Calculated properties

4H-silicon carbide, In_Si center, 4H structure, h site of the Si sublattice, defect charge -1, scattering by free carriers omitted, mean over directions; PBEsol (partly with r2SCAN force constants) + T-matrix and Boltzmann transport (remark: the same calculation in r2SCAN missed its lab check on dopants that give free carriers; the defect's scattering is probably a little low; from a small supercell, whose images affect the defect strongly); κL at room temperature with 1 × 10¹⁷ defects/cm³: 419 W/(m K); κ_lat(300 K) at a defect concentration of 1×10¹⁸ cm⁻³: 382 W/(m K); phonon thermal conductivity at room temperature and a defect density of 1 × 10¹⁹ cm⁻³: 292 W/(m K); lattice contribution to the thermal conductivity at room temperature with 1 × 10²⁰ defects per cm³: 157 W/(m K)
GaAs (gallium arsenide), N_i center, charge state -1, free-carrier scattering neglected, defect concentration 1 × 10²⁰ cm⁻³; r2SCAN + T-matrix and Boltzmann transport (remark: this method missed its lab check on dopants that give free carriers; the defect's scattering is probably a little low; rough, as an atom is too loosely held to be harmonic); lattice thermal conductivity (T = 300 K, boundary mean free path Λb = 20 nm): 5.27 W/(m K); lattice thermal conductivity (T = 300 K, boundary mean free path Λb = 100 nm): 9.32 W/(m K); lattice thermal conductivity (T = 300 K, boundary mean free path Λb = 1000 nm): 13.4 W/(m K)
monoclinic hafnium oxide (space group P2_1/c), As_Hf center, charge state -1, free-carrier scattering neglected, defect concentration 1 × 10²⁰ cm⁻³, directionally averaged; PBEsol (partly with r2SCAN force constants) + T-matrix and Boltzmann transport (remark: the same calculation in r2SCAN missed its lab check on dopants that give free carriers; the defect's scattering is probably a little low; the host's anharmonic force constants fit less well than usual); LTC at room temperature with the defect modelled solely by changes in interatomic force constants: 11.5 W/(m K)
Ge (germanium), C_Ge center, with 1 × 10²⁰ cm⁻³ of charge-neutral defects; r2SCAN + T-matrix and Boltzmann transport (remark: this method missed its lab check); κL (300 K, defect mass perturbation only): 51.9 W/(m K); LTC at room temperature with the defect modelled solely by changes in interatomic force constants: 50.0 W/(m K)
diamond cubic Si (space group Fd-3m), Ni on Si's site, neutral; r2SCAN + T-matrix and Boltzmann transport (remark: this method missed its lab check; the change in the bonds probably reaches beyond the atoms calculated; rough, as its electronic state depends on the k-points; rough, as an atom is too loosely held to be harmonic); κL at room temperature with 1 × 10¹⁷ defects/cm³: 158 W/(m K); κ_lat(300 K) at a defect concentration of 1×10¹⁸ cm⁻³: 140 W/(m K); phonon thermal conductivity at room temperature and a defect density of 1 × 10¹⁹ cm⁻³: 97.1 W/(m K); lattice contribution to the thermal conductivity at room temperature with 1 × 10²⁰ defects per cm³: 37.6 W/(m K)
AlN (aluminum nitride), C_Al center, charge-neutral, 1 unpaired spin, C relaxed off-center, isotropic average; PBEsol (partly with r2SCAN force constants) + T-matrix and Boltzmann transport (remark: the same calculation in r2SCAN missed its lab check; leaves out scattering by the defect's spin or reorientation); κL at room temperature with 1 × 10¹⁷ defects/cm³: 312 W/(m K); κ_lat(300 K) at a defect concentration of 1×10¹⁸ cm⁻³: 309 W/(m K); phonon thermal conductivity at room temperature and a defect density of 1 × 10¹⁹ cm⁻³: 281 W/(m K); lattice contribution to the thermal conductivity at room temperature with 1 × 10²⁰ defects per cm³: 175 W/(m K); κL at room temperature with 1 × 10²¹ defects/cm³: 67.2 W/(m K)
alpha-gallium oxide (space group R-3c), P_Ga center, charge state +2, free-carrier scattering neglected, defect concentration 1 × 10²⁰ cm⁻³, directionally averaged; r2SCAN + T-matrix and Boltzmann transport (remark: this method missed its lab check on dopants that give free carriers; the defect's scattering is probably a little low); lattice thermal conductivity (T = 300 K, boundary mean free path Λb = 20 nm): 5.47 W/(m K); lattice thermal conductivity (T = 300 K, boundary mean free path Λb = 100 nm): 8.40 W/(m K); lattice thermal conductivity (T = 300 K, boundary mean free path Λb = 1000 nm): 12.5 W/(m K)
MgO (space group Fm-3m), Au on Mg's site, charge -1, no free-carrier scattering, 1e20 defects/cm³; PBEsol (partly with r2SCAN force constants) + T-matrix and Boltzmann transport (remark: the same calculation in r2SCAN missed its lab check on dopants that give free carriers; the defect's scattering is probably a little low; may not be converged in the phonon mesh); LTC at room temperature with the defect modelled solely by changes in interatomic force constants: 40.2 W/(m K)
cubic diamond (carbon), Cl_C center, net charge: -1, unpaired electrons: 2, free-carrier scattering omitted; HSE06 (partly with r2SCAN force constants) + T-matrix and Boltzmann transport (remark: the same calculation in r2SCAN missed its lab check on dopants that give free carriers; leaves out scattering by the defect's spin or reorientation; from a small supercell, whose images affect the defect strongly); κL at room temperature with 1 × 10¹⁷ defects/cm³: 2590 W/(m K); κ_lat(300 K) at a defect concentration of 1×10¹⁸ cm⁻³: 2400 W/(m K); phonon thermal conductivity at room temperature and a defect density of 1 × 10¹⁹ cm⁻³: 1610 W/(m K); lattice contribution to the thermal conductivity at room temperature with 1 × 10²⁰ defects per cm³: 651 W/(m K)
ZnInGaO4 (space group R3m), Sn on In's site, ordered model, charge +1, no free-carrier scattering, 1e20 defects/cm³; HSE06 (partly with r2SCAN force constants) + T-matrix and Boltzmann transport (remark: the same calculation in r2SCAN missed its lab check on dopants that give free carriers; the defect's scattering is probably a little low; the real, disordered material conducts heat much less well); phonon thermal conductivity normal to the c-axis at room temperature: 27.4 W/(m K); c-axis lattice thermal conductivity κL at room temperature: 19.3 W/(m K)
β-silicon nitride (space group P6_3/m), Nb_Si center, q = +1, without phonon-carrier scattering, orientational average; r2SCAN + T-matrix and Boltzmann transport (remark: this method missed its lab check on dopants that give free carriers; the defect's scattering is probably a little low; may not be converged in the phonon mesh; rough, as it's largely extrapolated to long waves; this method makes the pure crystal's conductivity far too high); κL at room temperature with 1 × 10²¹ defects/cm³: 27.2 W/(m K)
zinc-blende aluminum phosphide, N_P center, with 1 × 10²⁰ cm⁻³ of charge-neutral defects; PBEsol (partly with r2SCAN force constants) + T-matrix and Boltzmann transport (remark: the same calculation in r2SCAN missed its lab check); κL (300 K, defect mass perturbation only): 75.4 W/(m K); LTC at room temperature with the defect modelled solely by changes in interatomic force constants: 64.0 W/(m K)